Simulation summary

Task: estimate the DFT (PBE) result for PbNdZnTaO6 [F-43m, #216] (pressure: 10 GPa).
Answer: lattice constant a 7.911 Å, density 9.306 g/cm³, mean distance to the nearest neighbour 2.129 Å, shortest distance from O to its first shell of neighbours 1.957 Å, longest distance from O to its first shell of neighbours 1.999 Å and change in volume -5.660 %